First-principles data

Compound  Case  Theory  Remark  Result
B–O bond scission of BO* to B* + O* over the Si termination of tetragonal MoSi$_{2}$(112)  -  harmonic transition-state theory on optB88-vdW//rev-vdW-DF2  the same calculation in rev-vdW-DF2 missed its lab check on barriers; the surface itself rearranges; an adsorbed atom has sunk below the surface; a lower path, on which other bonds change too, may exist  log10 of the backward rate constant in s⁻¹ (300 °C, per site at unit coverages) -0.6
surface decomposition of SiCl$_{3}$I* to SiCl$_{3}$* + I* on the Si termination of TiSi$_{2}$(111) in the C54 phase  -  harmonic transition-state theory on RPBE//rev-vdW-DF2  -  log10 of the backward rate constant in s⁻¹ (300 °C, per site at unit coverages) 2.6; log10 of the reaction probability per collision from the gas (300 °C) -10.6
the reaction CN* → C* + N* on Co/Si-terminated CoSi(100)  -  harmonic transition-state theory on r²SCAN+rVV10//rev-vdW-DF2  the same calculation in rev-vdW-DF2 missed its lab check on barriers; the surface itself rearranges; the energy of spin polarization is rev-vdW-DF2's; the slab's lower magnetic state isn't used  log10 of the backward rate constant in s⁻¹ (300 °C, per site at unit coverages) 1.9
the reaction MoCp(NO)* → Mo(Cp)* + NO* on Mo(111)  -  harmonic transition-state theory on RPBE//rev-vdW-DF2  only an estimate, as no saddle converged; a reactant or product has no intact minimum  log10 of the backward rate constant in s⁻¹ (300 °C, per site at unit coverages) 1.2
Si$_{2}$H$_{6}$(ads) → SiH$_{3}$SiH$_{2}$(ads) + H(ads) on the Cu(111) surface  -  harmonic transition-state theory on optB88-vdW//rev-vdW-DF2  the same calculation in rev-vdW-DF2 missed its lab check on barriers; it probably has a faster way to split  log10 of the backward rate constant in s⁻¹ (300 °C, per site at unit coverages) 11.7; log10 of the reaction probability per collision from the gas (300 °C) 0.0
surface reaction AlH(CH$_{3}$)$_{2}$F_ads → AlH(CH$_{3}$)$_{2}$_ads + F_ads on RhAl(110), Al/Rh termination  -  harmonic transition-state theory on r²SCAN+rVV10//rev-vdW-DF2  the same calculation in rev-vdW-DF2 missed its lab check on barriers; a bond is so stretched that an adsorbate may be little more than its pieces  log10 of the backward rate constant in s⁻¹ (300 °C, per site at unit coverages) 9.9
reaction W(CH$_{3}$NCH$_{2}$)* → W* + CH$_{3}$NCH$_{2}$* on Si-terminated tetragonal WSi$_{2}$(112)  -  harmonic transition-state theory on optB88-vdW//rev-vdW-DF2  the same calculation in rev-vdW-DF2 missed its lab check on barriers; the surface itself rearranges; an earlier saddle may be higher  log10 of the backward rate constant in s⁻¹ (300 °C, per site at unit coverages) 8.8
the reaction SiI3N(C(CH3)(NCH(CH3)2))(CH(CH3)2)* → iPr-amd* + SiI3* on Si-terminated CoSi2(111)  iPr-amd: N,N'-diisopropylacetamidinate  harmonic transition-state theory on optB88-vdW//rev-vdW-DF2  the same calculation in rev-vdW-DF2 missed its lab check on barriers  log10 of the backward rate constant in s⁻¹ (300 °C, per site at unit coverages) -18.6; log10 of the reaction probability per collision from the gas (300 °C) -18.6
reaction SiH2I2* → SiH2I* + I* on Si-terminated PtSi(011) (axes b < a < c) precovered with 6.3 Cl per nm²  A = 1.58 nm²  harmonic transition-state theory on RPBE//rev-vdW-DF2  the surface itself rearranges; the barrier may be too high, as the path starts above the reactants' lowest state; the layer rearranges into a higher form than its reference, and a lower one may exist  log10 of the backward rate constant in s⁻¹ (300 °C, per site at unit coverages) 3.5
scission of chemisorbed RuO(OH) into adsorbed RuO$_{2}$ and adsorbed H on CsCl-type RuSi(110) with Ru/Si termination  -  harmonic transition-state theory on optB88-vdW//rev-vdW-DF2  the same calculation in rev-vdW-DF2 missed its lab check on barriers; the surface itself rearranges  log10 of the backward rate constant in s⁻¹ (300 °C, per site at unit coverages) -3.1
decomposition of adsorbed Al(CH$_{3}$CH(CH$_{2}$)CH$_{3}$)3Cl to adsorbed Al(CH$_{3}$CH(CH$_{2}$)CH$_{3}$)2Cl and adsorbed CH$_{3}$CH(CH$_{2}$)CH$_{3}$ on Al$_{3}$Ta(110) with Al termination  -  harmonic transition-state theory on optB88-vdW//rev-vdW-DF2  the same calculation in rev-vdW-DF2 missed its lab check on barriers; a pose with a barely broken bond is lower; an earlier saddle may be higher; only an estimate, as no saddle converged; further bonds break past the saddle  log10 of the backward rate constant in s⁻¹ (300 °C, per site at unit coverages) 5.9
reaction Ti(CH3)2(Cp)* → Ti(CH3)2* + (Cp)* on Al-terminated Al3Ti(110)  -  harmonic transition-state theory on r²SCAN+rVV10//rev-vdW-DF2  the same calculation in rev-vdW-DF2 missed its lab check on barriers; only an estimate, as no saddle converged  log10 of the backward rate constant in s⁻¹ (300 °C, per site at unit coverages) 6.1